Calculated properties

orthorhombic Mg6 Pt1 Rh5 (Immm, #71)
functional: r2SCAN
lightness in the CIE L*a*b* color space: 81
CIE 1976 a* coordinate: -1
CIELAB b*: 4
chroma (C*ab): 4

monoclinic Au1 Bi2 Pt1 Sr1 (P2₁/m, #11)
functional: r²SCAN+rVV10
lightness in the CIE L*a*b* color space: 76
CIE 1976 a* coordinate: -2
CIELAB b*: 4
chroma (C*ab): 4

Mg6PdAu2 (P-3m1)
functional: r2SCAN
lightness in the CIE L*a*b* color space: 90
CIE 1976 a* coordinate: -2
CIELAB b*: 1
chroma (C*ab): 2

La2CoAl4Ge2 (I4/mmm)
functional: r2SCAN
lightness in the CIE L*a*b* color space: 72
CIE 1976 a* coordinate: 3
CIELAB b*: -3
chroma (C*ab): 4

tetragonal Al1 Au2 Pt1 (P4mm, #99)
functional: r2SCAN
lightness in the CIE L*a*b* color space: 84
CIE 1976 a* coordinate: 6
CIELAB b*: 11
chroma (C*ab): 13

hexagonal Ga2 La1 Rh3 (P6/mmm, #191)
functional: r2SCAN
lightness in the CIE L*a*b* color space: 83
CIE 1976 a* coordinate: -8
CIELAB b*: 15
chroma (C*ab): 17

tetragonal Co1 Ge2 La1 Ni1 (I-4m2, #119)
functional: r2SCAN
lightness in the CIE L*a*b* color space: 70
CIE 1976 a* coordinate: 1
CIELAB b*: 1
chroma (C*ab): 1

trigonal Eu2 O2 S1 (P-3m1, #164)
functional: r2SCAN
lightness in the CIE L*a*b* color space: 38
CIE 1976 a* coordinate: 9
CIELAB b*: -7
chroma (C*ab): 11

tetragonal ordered SrIn₀.₈Ga₀.₂ (P4/mmm, #123)
functional: r2SCAN
lightness in the CIE L*a*b* color space: 80
CIE 1976 a* coordinate: 9
CIELAB b*: -5
chroma (C*ab): 10

orthorhombic ordered SrPdGa₀.₅Al₀.₅ (Ibam, #72)
functional: r2SCAN
lightness in the CIE L*a*b* color space: 85
CIE 1976 a* coordinate: -2
CIELAB b*: 11
chroma (C*ab): 11

tetragonal Be1 Cu2 Ge1 Se4 (I-42m, #121)
functional: r2SCAN
lightness in the CIE L*a*b* color space: 59
CIE 1976 a* coordinate: -3
CIELAB b*: 3
chroma (C*ab): 4

Ca3Mg9Rh2 (Immm)
functional: r2SCAN
lightness in the CIE L*a*b* color space: 85
CIE 1976 a* coordinate: 3
CIELAB b*: 1
chroma (C*ab): 3